According to r2SCAN meta-GGA, Fe13Ge2 (P-1) has a bulk modulus K of 160 GPa.
According to r2SCAN meta-GGA, BaPd2Al5 (P4mm) has a theoretical density of 4.97 g/cm^3, an energy above the convex hull of competing phases of 92 meV per atom, a cohesive energy per atom of 4.07 eV atom⁻¹ and a D(EF) of 0.40 per eV per atom.
At the Meep, on r2SCAN with the gap of HSE06 level, Zr2La2O7 (C2/m) shows an efficiency η of a metalens zone (λ = 365 nm) of 47.3 %.
According to r2SCAN meta-GGA, K4ThO4 (C2/m) has a magnetization M of 0.0 μ_B/atom.